Crystal & Space group & Case & Method & Work function [eV] \\
\hline
Hf2VC3 & I4/mmm & (001) surface, 13.3 Å film & r²SCAN & 3.56 \\